First-principles data

Q: What does r²SCAN+U+rVV10 give for Bi₂NiO₅ (Cc)?
A: The net magnetization is 0.0 μ_B/atom.

Task: estimate the r²SCAN+rVV10 result for Ti₂Ni₃Bi₃ (Fddd).
Answer: volume 19 Å³/atom

Task: estimate the r²SCAN result for CaAuOF (R3m).
Answer: shear modulus G 16 GPa and Young's modulus E 45 GPa

Task: estimate the r²SCAN result for MnSi₂ (manganese disilicide) (Cmce).
Answer: volume 13 Å³/atom